Simulation summary

| Compound | Space group | System | Functional | Band gap of the r2SCAN run from which G0W0 starts [eV] |
|---|---|---|---|---|
| NiSnF4 (nickel tin fluoride) | P-1 | start: r²SCAN | DFT (r²SCAN) | 2.82 |
| TiV2O4 (titanium vanadium oxide) | Fd-3m | start: r²SCAN | DFT (r²SCAN) | 0.82 |
| vanadium monoxide | Pmmn | start: r²SCAN | DFT (r²SCAN) | 1.55 |
| orthorhombic yttrium chromite | - | start: r²SCAN | DFT (r²SCAN) | 2.54 |
| CaV3O8 | C2/m | start: r²SCAN | DFT (r²SCAN) | 0.42 |